Compound, Symmetry, System, Functional, Computed band-gap energy [eV]
HfTiAu, P4/nmm, -, DFT (LDA), 0.00
LaHfGe, P4/nmm, -, optB86b-vdW, 0.00
ZrTiPt2Si2, P-4m2, -, LDA (VWN), 0.98
B2 CoGa, Pm-3m, "+3% biaxial strain in the (111) plane, other dimensions held", N12-SX, 0.00